Relaxed structures from a DFT study of these cases:
- a 2-atom Mg cluster on bare β-Si3N4(0001)
- a single Mg adatom on bare β-Si3N4(0001)
- a 3-atom Mg cluster on bare β-Si3N4(0001)
- a 4-atom Mg cluster on bare β-Si3N4(0001)
- a 5-atom Mg cluster on bare β-Si3N4(0001)
- a 6-atom Mg cluster on bare β-Si3N4(0001)

They can include metastable forms and reference structures, such as a clean host or a free molecule. Learned potentials proposed many of the starting structures, and made any amorphous part.

A slab (H18Mg4N60Si45, net moment 2 μB), relaxed in r2SCAN+rVV10 with the first 60 atoms held:
127
Lattice="13.1581 0 0 -6.5791 11.3953 0 0 0 25.8" pbc="T T F"
H 10.907 0.976 2
H 6.859 1.36 2
H 1.971 1.461 2
H 4.328 4.775 2
H 0.28 5.159 2
H 8.55 5.26 2
H -2.251 8.573 2
H 6.859 8.957 2
H 1.971 9.058 2
H 4.547 1.866 2.36
H -0.658 2.726 2.36
H 9.269 3.005 2.36
H -2.032 5.664 2.36
H 5.922 6.525 2.36
H 2.69 6.803 2.36
H 4.547 9.463 2.36
H -0.657 10.323 2.36
H -3.889 10.601 2.36
N 8.772 0 3.197
Si 10.487 0.212 3.197
Si 7.731 1.379 3.197
Si 1.52 2.207 3.197
N -0.204 2.392 3.197
N 4.609 2.426 3.197
N 8.752 2.779 3.197
N 2.193 3.798 3.197
Si 3.908 4.011 3.197
Si 1.152 5.177 3.197
Si 8.099 6.006 3.197
N -1.97 6.225 3.197
N 6.376 6.19 3.197
N 2.173 6.577 3.197
N -4.386 7.597 3.197
Si -2.672 7.809 3.197
Si 7.731 8.975 3.197
Si 1.52 9.804 3.197
N -0.204 9.989 3.197
N 4.609 10.023 3.197
N -4.406 10.375 3.197
N 4.386 0 4.649
N 10.985 1.02 4.649
N 1.97 1.372 4.649
N 6.782 1.406 4.649
Si 5.059 1.591 4.649
Si -1.152 2.42 4.649
Si 9.251 3.586 4.649
N -2.193 3.798 4.649
N 4.406 4.818 4.649
N 0.203 5.205 4.649
N 8.549 5.171 4.649
Si -1.52 5.39 4.649
Si 5.427 6.218 4.649
Si 2.672 7.384 4.649
N 4.386 7.597 4.649
N -2.173 8.617 4.649
N 1.97 8.969 4.649
N 6.782 9.003 4.649
Si 5.059 9.188 4.649
Si -1.152 10.017 4.649
Si -3.908 11.183 4.649
Si 10.488 0.176 6.065
Si 7.732 1.374 6.106
Si 1.489 2.233 6.065
N -0.247 2.381 6.122
N 4.603 2.434 6.072
N 8.756 2.768 6.075
N 2.167 3.821 6.11
Si 3.888 4.021 6.104
Si 1.141 5.218 6.124
Si 8.112 6.02 6.103
N -1.951 6.199 6.113
N 6.385 6.205 6.068
N 2.174 6.62 6.119
N -4.361 7.612 6.112
Si -2.639 7.788 6.117
Si 7.768 8.996 6.066
Si 1.485 9.792 6.073
N -0.234 9.98 6.116
N 4.635 9.992 6.123
N -4.389 10.421 6.125
N 2.186 11.368 6.124
N 10.897 1.012 7.533
N 2.01 1.462 7.529
Si 5.101 1.677 7.528
Si 9.168 3.591 7.531
N 4.398 4.789 7.544
N 8.508 5.194 7.546
Si 5.476 6.152 7.524
N 6.837 8.95 7.532
N 6.824 1.411 7.558
Si -1.188 2.387 7.639
N 0.224 5.232 7.593
Si -1.505 5.408 7.628
Si 2.665 7.375 7.627
N -2.173 8.586 7.586
N 1.966 8.997 7.565
Si 5.125 9.172 7.634
Si -1.183 9.987 7.606
Si -3.933 11.249 7.642
N 4.408 0.05 7.722
N 10.915 3.791 7.709
N 4.417 7.566 7.698
Si 1.294 2.4 8.762
Si -5.155 9.091 8.768
Si 1.381 10.014 8.786
Si 3.904 11.33 8.768
N 4.783 2.477 9.015
N 8.637 2.913 9.024
N 6.325 6.044 9.011
N -2.097 6.133 9.036
N -0.228 10.128 9.038
N -0.292 2.308 9.051
Si 1.171 5.288 9.107
N 2.304 6.562 9.059
Si -2.612 7.74 9.102
N 4.693 9.959 9.06
N -4.423 10.5 9.057
Si 7.741 1.456 9.187
N 2.147 3.765 9.206
Si 3.904 3.975 9.155
Si 8.061 6.037 9.158
N -4.409 7.668 9.214
N 2.275 11.385 9.247
Mg 6.559 3.864 9.378
Mg 5.398 0.507 9.791
Mg 10.031 4.491 9.8
Mg 4.282 6.44 9.793

A slab (H18Mg4N60Si45, net moment 2 μB), relaxed in r2SCAN+rVV10 with the first 60 atoms held:
127
Lattice="13.1581 0 0 -6.5791 11.3953 0 0 0 25.8" pbc="T T F"
H 10.907 0.976 2
H 6.859 1.36 2
H 1.971 1.461 2
H 4.328 4.775 2
H 0.28 5.159 2
H 8.55 5.26 2
H -2.251 8.573 2
H 6.859 8.957 2
H 1.971 9.058 2
H 4.547 1.866 2.36
H -0.658 2.726 2.36
H 9.269 3.005 2.36
H -2.032 5.664 2.36
H 5.922 6.525 2.36
H 2.69 6.803 2.36
H 4.547 9.463 2.36
H -0.657 10.323 2.36
H -3.889 10.601 2.36
N 8.772 0 3.197
Si 10.487 0.212 3.197
Si 7.731 1.379 3.197
Si 1.52 2.207 3.197
N -0.204 2.392 3.197
N 4.609 2.426 3.197
N 8.752 2.779 3.197
N 2.193 3.798 3.197
Si 3.908 4.011 3.197
Si 1.152 5.177 3.197
Si 8.099 6.006 3.197
N -1.97 6.225 3.197
N 6.376 6.19 3.197
N 2.173 6.577 3.197
N -4.386 7.597 3.197
Si -2.672 7.809 3.197
Si 7.731 8.975 3.197
Si 1.52 9.804 3.197
N -0.204 9.989 3.197
N 4.609 10.023 3.197
N -4.406 10.375 3.197
N 4.386 0 4.649
N 10.985 1.02 4.649
N 1.97 1.372 4.649
N 6.782 1.406 4.649
Si 5.059 1.591 4.649
Si -1.152 2.42 4.649
Si 9.251 3.586 4.649
N -2.193 3.798 4.649
N 4.406 4.818 4.649
N 0.203 5.205 4.649
N 8.549 5.171 4.649
Si -1.52 5.39 4.649
Si 5.427 6.218 4.649
Si 2.672 7.384 4.649
N 4.386 7.597 4.649
N -2.173 8.617 4.649
N 1.97 8.969 4.649
N 6.782 9.003 4.649
Si 5.059 9.188 4.649
Si -1.152 10.017 4.649
Si -3.908 11.183 4.649
N 8.804 0.011 6.11
Si 10.527 0.202 6.124
Si 7.769 1.392 6.064
Si 1.485 2.191 6.117
N -0.235 2.389 6.113
N 4.64 2.389 6.125
N 8.764 2.822 6.122
N 2.193 3.769 6.112
Si 3.906 3.968 6.066
Si 1.157 5.159 6.103
Si 8.066 6.024 6.065
N -1.981 6.228 6.075
N 6.336 6.183 6.123
N 2.182 6.561 6.068
N 8.752 7.617 6.124
Si -2.676 7.811 6.106
Si 7.737 9.012 6.073
Si 1.538 9.816 6.104
N -0.194 9.991 6.071
N 4.646 10.001 6.119
N -4.398 10.407 6.116
N 6.84 1.326 7.529
N 4.333 4.797 7.532
N 0.244 5.229 7.547
N 8.587 5.252 7.533
Si -1.474 5.459 7.532
Si 2.59 7.374 7.524
N 1.946 8.989 7.544
Si -1.098 9.938 7.529
N 10.998 0.989 7.593
N 1.943 1.387 7.586
Si 5.13 1.58 7.642
Si -1.144 2.399 7.628
Si 9.24 3.635 7.639
Si 5.38 6.169 7.634
N -2.19 8.578 7.558
N 6.808 8.993 7.565
Si 5.054 9.198 7.627
Si -3.918 11.225 7.605
N -2.175 3.846 7.709
N 4.343 7.585 7.698
N -2.161 11.351 7.722
Si 8.011 1.479 8.762
Si 3.872 3.717 8.769
Si 7.859 6.147 8.768
Si -5.177 8.991 8.786
N -0.22 2.549 9.036
N -1.794 6.259 9.025
N 2.071 6.693 9.011
N -0.246 9.812 9.015
N -4.274 10.328 9.037
Si 10.574 0.141 9.107
Si 1.429 2.191 9.101
N 4.726 2.378 9.057
N 8.723 2.899 9.051
N 6.278 6.149 9.06
N 4.53 9.917 9.059
N 8.767 0.058 9.206
N 2.267 3.782 9.215
Si 1.197 5.193 9.16
N 8.721 7.531 9.247
Si -2.611 7.763 9.188
Si 1.491 9.826 9.156
Mg 0.065 7.581 9.365
Mg -1.125 4.263 9.803
Mg 3.434 8.265 9.795
Mg -2.261 10.266 9.791

A slab (H18Mg4N60Si45), relaxed in r2SCAN+rVV10 with the first 60 atoms held:
127
Lattice="13.1581 0 0 -6.5791 11.3953 0 0 0 25.8" pbc="T T F"
H 10.907 0.976 2
H 6.859 1.36 2
H 1.971 1.461 2
H 4.328 4.775 2
H 0.28 5.159 2
H 8.55 5.26 2
H -2.251 8.573 2
H 6.859 8.957 2
H 1.971 9.058 2
H 4.547 1.866 2.36
H -0.658 2.726 2.36
H 9.269 3.005 2.36
H -2.032 5.664 2.36
H 5.922 6.525 2.36
H 2.69 6.803 2.36
H 4.547 9.463 2.36
H -0.657 10.323 2.36
H -3.889 10.601 2.36
N 8.772 0 3.197
Si 10.487 0.212 3.197
Si 7.731 1.379 3.197
Si 1.52 2.207 3.197
N -0.204 2.392 3.197
N 4.609 2.426 3.197
N 8.752 2.779 3.197
N 2.193 3.798 3.197
Si 3.908 4.011 3.197
Si 1.152 5.177 3.197
Si 8.099 6.006 3.197
N -1.97 6.225 3.197
N 6.376 6.19 3.197
N 2.173 6.577 3.197
N -4.386 7.597 3.197
Si -2.672 7.809 3.197
Si 7.731 8.975 3.197
Si 1.52 9.804 3.197
N -0.204 9.989 3.197
N 4.609 10.023 3.197
N -4.406 10.375 3.197
N 4.386 0 4.649
N 10.985 1.02 4.649
N 1.97 1.372 4.649
N 6.782 1.406 4.649
Si 5.059 1.591 4.649
Si -1.152 2.42 4.649
Si 9.251 3.586 4.649
N -2.193 3.798 4.649
N 4.406 4.818 4.649
N 0.203 5.205 4.649
N 8.549 5.171 4.649
Si -1.52 5.39 4.649
Si 5.427 6.218 4.649
Si 2.672 7.384 4.649
N 4.386 7.597 4.649
N -2.173 8.617 4.649
N 1.97 8.969 4.649
N 6.782 9.003 4.649
Si 5.059 9.188 4.649
Si -1.152 10.017 4.649
Si -3.908 11.183 4.649
Si 10.48 0.191 6.066
Si 7.732 1.39 6.105
Si 1.504 2.224 6.066
N -0.224 2.354 6.111
N 4.627 2.42 6.108
N 8.748 2.797 6.108
N 2.191 3.82 6.122
Si 3.916 4.004 6.106
Si 1.165 5.213 6.073
Si 8.089 6.001 6.105
N -1.934 6.205 6.116
N 6.361 6.178 6.108
N 2.173 6.618 6.116
N -4.367 7.588 6.122
Si -2.647 7.781 6.073
Si 7.753 8.981 6.066
Si 1.482 9.798 6.073
N -0.239 9.968 6.116
N 4.653 10.024 6.111
N -4.429 10.413 6.111
N 2.176 11.383 6.122
N 10.865 1.048 7.531
N 2.054 1.462 7.531
N 6.777 1.462 7.543
N 4.456 4.796 7.543
N 0.228 5.139 7.541
N 8.504 5.138 7.543
N -2.243 8.628 7.541
N 6.818 8.886 7.531
N 2.014 9.023 7.54
Si 5.024 1.555 7.605
Si -1.158 2.373 7.632
Si 9.3 3.573 7.605
N -2.167 3.782 7.625
Si -1.496 5.379 7.638
Si 5.414 6.267 7.605
Si 2.668 7.41 7.638
N 4.387 7.628 7.625
Si 5.102 9.206 7.633
Si -1.172 10.002 7.638
Si -3.945 11.211 7.633
N -2.221 11.381 7.626
Mg 6.579 3.799 8.049
Si 1.322 2.375 8.758
Si 1.372 5.238 8.787
Si -2.73 7.588 8.787
Si -5.184 9.063 8.758
Si 1.357 9.965 8.787
Si 3.862 11.353 8.758
N -0.255 2.29 9.04
N 4.771 2.554 8.979
N 8.561 2.854 8.979
N 6.405 5.987 8.979
N -1.96 6.2 9.028
N 2.189 6.598 9.028
N -0.23 9.992 9.028
N 4.723 10.03 9.04
N -4.47 10.471 9.04
Si 7.655 1.384 9.176
N 2.15 3.783 9.233
Si 3.95 4.074 9.177
Si 8.132 5.937 9.176
N -4.378 7.642 9.233
N 2.228 11.365 9.233
Mg 5.781 2.205 10.721
Mg 8.356 3.904 10.721
Mg 5.599 5.285 10.722

A slab (H18Mg4N60Si45, net moment 2 μB), relaxed in PBEsol with the first 60 atoms held:
127
Lattice="13.1581 0 0 -6.5791 11.3953 0 0 0 25.8" pbc="T T F"
H 10.907 0.976 2
H 6.859 1.36 2
H 1.971 1.461 2
H 4.328 4.775 2
H 0.28 5.159 2
H 8.55 5.26 2
H -2.251 8.573 2
H 6.859 8.957 2
H 1.971 9.058 2
H 4.547 1.866 2.36
H -0.658 2.726 2.36
H 9.269 3.005 2.36
H -2.032 5.664 2.36
H 5.922 6.525 2.36
H 2.69 6.803 2.36
H 4.547 9.463 2.36
H -0.657 10.323 2.36
H -3.889 10.601 2.36
N 8.772 0 3.197
Si 10.487 0.212 3.197
Si 7.731 1.379 3.197
Si 1.52 2.207 3.197
N -0.204 2.392 3.197
N 4.609 2.426 3.197
N 8.752 2.779 3.197
N 2.193 3.798 3.197
Si 3.908 4.011 3.197
Si 1.152 5.177 3.197
Si 8.099 6.006 3.197
N -1.97 6.225 3.197
N 6.376 6.19 3.197
N 2.173 6.577 3.197
N -4.386 7.597 3.197
Si -2.672 7.809 3.197
Si 7.731 8.975 3.197
Si 1.52 9.804 3.197
N -0.204 9.989 3.197
N 4.609 10.023 3.197
N -4.406 10.375 3.197
N 4.386 0 4.649
N 10.985 1.02 4.649
N 1.97 1.372 4.649
N 6.782 1.406 4.649
Si 5.059 1.591 4.649
Si -1.152 2.42 4.649
Si 9.251 3.586 4.649
N -2.193 3.798 4.649
N 4.406 4.818 4.649
N 0.203 5.205 4.649
N 8.549 5.171 4.649
Si -1.52 5.39 4.649
Si 5.427 6.218 4.649
Si 2.672 7.384 4.649
N 4.386 7.597 4.649
N -2.173 8.617 4.649
N 1.97 8.969 4.649
N 6.782 9.003 4.649
Si 5.059 9.188 4.649
Si -1.152 10.017 4.649
Si -3.908 11.183 4.649
Si 10.487 0.179 6.072
Si 7.726 1.371 6.114
Si 1.492 2.232 6.072
N -0.246 2.382 6.129
N 4.601 2.436 6.077
N 8.755 2.766 6.081
N 2.167 3.822 6.12
Si 3.889 4.027 6.112
Si 1.136 5.216 6.131
Si 8.117 6.017 6.11
N -1.953 6.199 6.12
N 6.388 6.207 6.073
N 2.175 6.617 6.125
N -4.36 7.612 6.122
Si -2.639 7.793 6.124
Si 7.765 8.994 6.073
Si 1.488 9.788 6.081
N -0.234 9.982 6.123
N 4.635 9.993 6.13
N -4.389 10.421 6.132
N 2.184 11.367 6.138
N 10.893 1.021 7.542
N 2.017 1.462 7.54
Si 5.092 1.683 7.543
Si 9.166 3.582 7.546
Si 5.486 6.159 7.539
N 6.833 8.946 7.543
N 6.821 1.415 7.574
N 4.404 4.79 7.56
N 0.22 5.231 7.605
N 8.506 5.191 7.562
Si -1.511 5.412 7.64
Si 2.665 7.366 7.64
N -2.173 8.589 7.597
N 1.97 8.991 7.575
Si 5.119 9.177 7.647
Si -1.177 9.991 7.617
N 4.409 0.051 7.738
Si -1.182 2.392 7.652
N 10.914 3.793 7.727
N 4.417 7.566 7.716
Si -3.933 11.242 7.654
Si 1.292 2.406 8.771
Si -5.149 9.089 8.778
Si 1.385 10.018 8.797
Si 3.901 11.331 8.778
N 4.784 2.482 9.04
N 6.33 6.044 9.037
N -0.299 2.309 9.08
N 8.631 2.915 9.051
Si 1.158 5.287 9.13
N -2.096 6.133 9.063
N 2.305 6.559 9.085
Si -2.606 7.752 9.124
N 4.693 9.955 9.088
N -0.232 10.124 9.063
N -4.415 10.504 9.086
Si 7.726 1.45 9.21
N 2.145 3.77 9.239
Si 3.905 3.993 9.177
Si 8.077 6.026 9.18
N -4.403 7.667 9.248
Mg 6.559 3.863 9.342
N 2.273 11.39 9.283
Mg 5.39 0.507 9.81
Mg 10.035 4.483 9.823
Mg 4.287 6.445 9.817

A slab (H18Mg4N60Si45, net moment 2 μB), relaxed in rev-vdW-DF2 with the first 60 atoms held:
127
Lattice="13.1581 0 0 -6.5791 11.3953 0 0 0 25.8" pbc="T T F"
H 10.907 0.976 2
H 6.859 1.36 2
H 1.971 1.461 2
H 4.328 4.775 2
H 0.28 5.159 2
H 8.55 5.26 2
H -2.251 8.573 2
H 6.859 8.957 2
H 1.971 9.058 2
H 4.547 1.866 2.36
H -0.658 2.726 2.36
H 9.269 3.005 2.36
H -2.032 5.664 2.36
H 5.922 6.525 2.36
H 2.69 6.803 2.36
H 4.547 9.463 2.36
H -0.657 10.323 2.36
H -3.889 10.601 2.36
N 8.772 0 3.197
Si 10.487 0.212 3.197
Si 7.731 1.379 3.197
Si 1.52 2.207 3.197
N -0.204 2.392 3.197
N 4.609 2.426 3.197
N 8.752 2.779 3.197
N 2.193 3.798 3.197
Si 3.908 4.011 3.197
Si 1.152 5.177 3.197
Si 8.099 6.006 3.197
N -1.97 6.225 3.197
N 6.376 6.19 3.197
N 2.173 6.577 3.197
N -4.386 7.597 3.197
Si -2.672 7.809 3.197
Si 7.731 8.975 3.197
Si 1.52 9.804 3.197
N -0.204 9.989 3.197
N 4.609 10.023 3.197
N -4.406 10.375 3.197
N 4.386 0 4.649
N 10.985 1.02 4.649
N 1.97 1.372 4.649
N 6.782 1.406 4.649
Si 5.059 1.591 4.649
Si -1.152 2.42 4.649
Si 9.251 3.586 4.649
N -2.193 3.798 4.649
N 4.406 4.818 4.649
N 0.203 5.205 4.649
N 8.549 5.171 4.649
Si -1.52 5.39 4.649
Si 5.427 6.218 4.649
Si 2.672 7.384 4.649
N 4.386 7.597 4.649
N -2.173 8.617 4.649
N 1.97 8.969 4.649
N 6.782 9.003 4.649
Si 5.059 9.188 4.649
Si -1.152 10.017 4.649
Si -3.908 11.183 4.649
Si 10.487 0.179 6.078
Si 7.725 1.375 6.12
Si 1.492 2.232 6.078
N -0.248 2.381 6.135
N 4.603 2.432 6.084
N 8.757 2.769 6.087
N 2.169 3.823 6.124
Si 3.892 4.026 6.118
Si 1.136 5.217 6.138
Si 8.114 6.014 6.117
N -1.953 6.197 6.125
N 6.383 6.207 6.081
N 2.176 6.618 6.13
N -4.36 7.61 6.127
Si -2.637 7.792 6.13
Si 7.765 8.995 6.08
Si 1.488 9.788 6.087
N -0.236 9.982 6.128
N 4.636 9.992 6.136
N -4.388 10.422 6.138
N 2.184 11.369 6.139
N 10.893 1.014 7.555
N 6.824 1.42 7.586
N 2.013 1.466 7.552
Si 5.094 1.68 7.556
Si 9.168 3.583 7.558
N 4.408 4.784 7.572
N 0.222 5.234 7.617
N 8.497 5.189 7.575
Si -1.51 5.411 7.649
Si 5.482 6.158 7.551
Si 2.664 7.368 7.648
N -2.171 8.586 7.61
N 6.838 8.948 7.554
N 1.969 8.992 7.583
Si -1.176 9.989 7.627
N 4.408 0.05 7.748
Si -1.184 2.385 7.661
N 10.916 3.791 7.734
N 4.418 7.567 7.721
Si 5.124 9.176 7.655
Si -3.935 11.246 7.664
Si 1.291 2.389 8.805
Si -5.164 9.099 8.813
Si 1.391 9.993 8.834
Si 3.918 11.337 8.814
N -0.306 2.3 9.096
N 4.784 2.483 9.056
N 8.632 2.911 9.067
N 6.329 6.044 9.054
N -2.098 6.131 9.076
N 2.304 6.566 9.1
Si -2.596 7.754 9.146
N 4.702 9.95 9.104
N -0.229 10.125 9.076
N -4.42 10.514 9.103
Si 7.731 1.442 9.237
Si 3.897 3.992 9.204
Si 1.15 5.296 9.154
Si 8.078 6.034 9.209
N 2.135 3.768 9.255
Mg 6.562 3.858 9.315
N -4.402 7.677 9.265
N 2.281 11.378 9.299
Mg 5.383 0.509 9.856
Mg 10.035 4.476 9.868
Mg 4.292 6.449 9.864

A slab (H18Mg4N60Si45), relaxed in PBEsol with the first 60 atoms held:
127
Lattice="13.1581 0 0 -6.5791 11.3953 0 0 0 25.8" pbc="T T F"
H 10.907 0.976 2
H 6.859 1.36 2
H 1.971 1.461 2
H 4.328 4.775 2
H 0.28 5.159 2
H 8.55 5.26 2
H -2.251 8.573 2
H 6.859 8.957 2
H 1.971 9.058 2
H 4.547 1.866 2.36
H -0.658 2.726 2.36
H 9.269 3.005 2.36
H -2.032 5.664 2.36
H 5.922 6.525 2.36
H 2.69 6.803 2.36
H 4.547 9.463 2.36
H -0.657 10.323 2.36
H -3.889 10.601 2.36
N 8.772 0 3.197
Si 10.487 0.212 3.197
Si 7.731 1.379 3.197
Si 1.52 2.207 3.197
N -0.204 2.392 3.197
N 4.609 2.426 3.197
N 8.752 2.779 3.197
N 2.193 3.798 3.197
Si 3.908 4.011 3.197
Si 1.152 5.177 3.197
Si 8.099 6.006 3.197
N -1.97 6.225 3.197
N 6.376 6.19 3.197
N 2.173 6.577 3.197
N -4.386 7.597 3.197
Si -2.672 7.809 3.197
Si 7.731 8.975 3.197
Si 1.52 9.804 3.197
N -0.204 9.989 3.197
N 4.609 10.023 3.197
N -4.406 10.375 3.197
N 4.386 0 4.649
N 10.985 1.02 4.649
N 1.97 1.372 4.649
N 6.782 1.406 4.649
Si 5.059 1.591 4.649
Si -1.152 2.42 4.649
Si 9.251 3.586 4.649
N -2.193 3.798 4.649
N 4.406 4.818 4.649
N 0.203 5.205 4.649
N 8.549 5.171 4.649
Si -1.52 5.39 4.649
Si 5.427 6.218 4.649
Si 2.672 7.384 4.649
N 4.386 7.597 4.649
N -2.173 8.617 4.649
N 1.97 8.969 4.649
N 6.782 9.003 4.649
Si 5.059 9.188 4.649
Si -1.152 10.017 4.649
Si -3.908 11.183 4.649
Si 10.478 0.195 6.073
Si 7.724 1.388 6.114
Si 1.509 2.224 6.073
N -0.222 2.352 6.116
N 4.628 2.423 6.114
N 8.745 2.796 6.114
N 2.191 3.822 6.135
Si 3.918 4.011 6.114
Si 1.16 5.212 6.082
Si 8.094 5.996 6.114
N -1.933 6.205 6.123
N 6.364 6.176 6.114
N 2.172 6.619 6.123
N -4.365 7.587 6.135
Si -2.646 7.785 6.082
Si 7.75 8.977 6.073
Si 1.485 9.794 6.082
N -0.239 9.967 6.123
N 4.653 10.027 6.116
N -4.431 10.412 6.116
N 2.174 11.382 6.135
N 10.859 1.059 7.538
N 2.066 1.462 7.538
N 6.811 8.875 7.538
N 6.77 1.456 7.556
Si 5.013 1.562 7.619
Si -1.149 2.376 7.643
Si 9.298 3.56 7.618
N -2.165 3.78 7.637
N 4.455 4.804 7.556
N 0.22 5.138 7.552
N 8.512 5.135 7.556
Si -1.508 5.383 7.65
Si 5.425 6.273 7.619
Si 2.671 7.398 7.65
N 4.388 7.631 7.638
N -2.24 8.635 7.552
N 2.019 9.018 7.552
Si 5.096 9.213 7.643
Si -1.164 10.01 7.65
Si -3.948 11.202 7.643
N -2.224 11.381 7.637
Mg 6.579 3.799 8.072
Si 1.322 2.374 8.768
Si 1.375 5.23 8.798
Si -2.738 7.59 8.798
Si -5.184 9.063 8.768
Si 1.362 9.971 8.798
Si 3.862 11.354 8.768
N 4.773 2.564 9.001
N 8.55 2.852 9.001
N 6.413 5.979 9.001
N -0.259 2.283 9.067
N -1.976 6.19 9.056
N 2.206 6.589 9.056
N -0.231 10.012 9.056
N 4.732 10.03 9.067
N -4.472 10.478 9.067
Si 7.637 1.374 9.194
Si 3.95 4.094 9.194
Si 8.149 5.927 9.194
N 2.152 3.778 9.269
N -4.383 7.643 9.269
N 2.231 11.37 9.269
Mg 5.786 2.215 10.744
Mg 8.346 3.904 10.744
Mg 5.604 5.276 10.744

A slab (H18Mg4N60Si45), relaxed in rev-vdW-DF2 with the first 60 atoms held:
127
Lattice="13.1581 0 0 -6.5791 11.3953 0 0 0 25.8" pbc="T T F"
H 10.907 0.976 2
H 6.859 1.36 2
H 1.971 1.461 2
H 4.328 4.775 2
H 0.28 5.159 2
H 8.55 5.26 2
H -2.251 8.573 2
H 6.859 8.957 2
H 1.971 9.058 2
H 4.547 1.866 2.36
H -0.658 2.726 2.36
H 9.269 3.005 2.36
H -2.032 5.664 2.36
H 5.922 6.525 2.36
H 2.69 6.803 2.36
H 4.547 9.463 2.36
H -0.657 10.323 2.36
H -3.889 10.601 2.36
N 8.772 0 3.197
Si 10.487 0.212 3.197
Si 7.731 1.379 3.197
Si 1.52 2.207 3.197
N -0.204 2.392 3.197
N 4.609 2.426 3.197
N 8.752 2.779 3.197
N 2.193 3.798 3.197
Si 3.908 4.011 3.197
Si 1.152 5.177 3.197
Si 8.099 6.006 3.197
N -1.97 6.225 3.197
N 6.376 6.19 3.197
N 2.173 6.577 3.197
N -4.386 7.597 3.197
Si -2.672 7.809 3.197
Si 7.731 8.975 3.197
Si 1.52 9.804 3.197
N -0.204 9.989 3.197
N 4.609 10.023 3.197
N -4.406 10.375 3.197
N 4.386 0 4.649
N 10.985 1.02 4.649
N 1.97 1.372 4.649
N 6.782 1.406 4.649
Si 5.059 1.591 4.649
Si -1.152 2.42 4.649
Si 9.251 3.586 4.649
N -2.193 3.798 4.649
N 4.406 4.818 4.649
N 0.203 5.205 4.649
N 8.549 5.171 4.649
Si -1.52 5.39 4.649
Si 5.427 6.218 4.649
Si 2.672 7.384 4.649
N 4.386 7.597 4.649
N -2.173 8.617 4.649
N 1.97 8.969 4.649
N 6.782 9.003 4.649
Si 5.059 9.188 4.649
Si -1.152 10.017 4.649
Si -3.908 11.183 4.649
Si 10.479 0.194 6.079
Si 7.723 1.39 6.119
Si 1.507 2.223 6.079
N -0.225 2.351 6.123
N 4.629 2.421 6.121
N 8.746 2.799 6.121
N 2.192 3.821 6.136
Si 3.92 4.011 6.12
Si 1.16 5.212 6.087
Si 8.093 5.994 6.119
N -1.933 6.204 6.128
N 6.361 6.175 6.121
N 2.173 6.619 6.128
N -4.366 7.587 6.137
Si -2.646 7.785 6.087
Si 7.75 8.979 6.079
Si 1.485 9.794 6.087
N -0.24 9.967 6.128
N 4.655 10.025 6.123
N -4.431 10.415 6.123
N 2.174 11.383 6.137
N 10.86 1.051 7.552
N 2.059 1.465 7.551
N 6.774 1.461 7.569
Si 5.015 1.563 7.631
Si 9.296 3.562 7.631
N -2.166 3.78 7.649
N 4.457 4.798 7.569
N 0.224 5.14 7.561
N 8.506 5.137 7.569
Si 5.425 6.27 7.631
N 4.388 7.63 7.649
N -2.239 8.631 7.561
N 6.818 8.879 7.552
N 2.015 9.019 7.561
N -2.223 11.38 7.648
Si -1.152 2.371 7.654
Si -1.503 5.384 7.659
Si 2.667 7.402 7.659
Si 5.102 9.212 7.654
Si -1.165 10.005 7.659
Si -3.95 11.208 7.654
Mg 6.579 3.798 8.085
Si 1.32 2.357 8.803
Si 1.355 5.237 8.83
Si -2.722 7.603 8.83
Si -5.197 9.073 8.803
Si 1.366 9.951 8.83
Si 3.877 11.36 8.803
N 4.773 2.558 9.024
N 8.554 2.855 9.024
N 6.408 5.981 9.024
N -0.268 2.276 9.085
N -1.966 6.194 9.07
N 2.198 6.596 9.07
N -0.232 10.003 9.07
N 4.742 10.026 9.085
N -4.474 10.489 9.085
Si 7.645 1.372 9.216
Si 3.945 4.088 9.217
Si 8.147 5.934 9.217
N 2.14 3.779 9.282
N -4.377 7.652 9.283
N 2.236 11.36 9.283
Mg 5.787 2.183 10.777
Mg 8.374 3.918 10.778
Mg 5.578 5.291 10.777
